According to r²SCAN+rVV10, Imma SiB3(110) on Pnma CaSnO3(010) has a work of separation of 3.10 J/m2, a minimum interfacial distance of 1.42 Å and an interface dipole potential step ΔV of 0.0127 eV.
According to r²SCAN+rVV10, perovskite YScO3(001) with a fcc Ag(110) overlayer has a minimum interfacial distance of 2.22 Å and an interface dipole potential step ΔV of 0.0754 eV.
According to r²SCAN, tetragonal hafnium cobalt silicide (Hf8CoSi3) [P422] has a volume per atom of 18.4 Å^3/atom.
At the r²SCAN level, Fe6Si2H [Fm-3m] shows a calculated bandgap energy of 0.00 eV.